Crystal & Functional & Remark & log10 of the compensating charge density in cm⁻³ \\
\hline
WSe2, doped with 10^19.4 cm⁻³ Ta, grown at 1100 °C with anion share 0.6 & HSE06 defect energies in mass action & an upper limit & 12 \\
WS$_{2}$:Nb (N_Nb = 10^17.3 cm⁻³, T$_{growth}$ = 900 °C, anion share = 0) & VASP (PBEsol with hybrid band edges) & an upper limit & 12 \\